crystal	case	method	remark	result
(2×1) Si(100) with H on every dimer atom, one each	etch step H2O2(g) → H2O (near the surface, with no covalent bond to it) + O (on a further Si and a further Si), with the surface's Si-Si parted (the first reaction of H2O2 near the Si-Ge back bond of (*Ge)2(*SiH)SiH; Ge in place of two of the site's Si neighbours), 1.18 nm² surface cell	transition-state theory on RPBE//r2SCAN+rVV10	r2SCAN+rVV10 missed its lab check on barriers; another bond may react more easily	base-10 logarithm of the forward rate per unoccupied site in s⁻¹, from the gas at 1 Torr, 25 °C -14.3; base-10 logarithm of the forward rate per unoccupied site in s⁻¹, from the gas at 1 Torr, 250 °C -7.3; base-10 logarithm of the forward rate per unoccupied site in s⁻¹, from the gas at 1 Torr, 600 °C -3.4
α-quartz SiO2(0001) with 9.7 F per nm²	etch step (*O)2SiF2 + CF2(g) → (*O)SiF2-CF2-*O (CF2 inserting into the Si-O back bond), 1.44 nm² cell	transition-state theory on rev-vdW-DF2//r2SCAN+rVV10	r2SCAN+rVV10 missed its lab check on barriers	log10 of the forward rate per vacant site (s⁻¹) from the gas at a reactant partial pressure of 1 Torr and 25 °C -9.7; log10 of the forward rate per vacant site (s⁻¹) from the gas at a reactant partial pressure of 1 Torr and 250 °C -5.3; log10 of the forward rate per vacant site (s⁻¹) from the gas at a reactant partial pressure of 1 Torr and 600 °C -2.8; log10 of the rate constant in s⁻¹ for reaction from the adsorbed state at 25 °C -1.7; log10 of the rate constant in s⁻¹ for reaction from the adsorbed state at 250 °C 3.5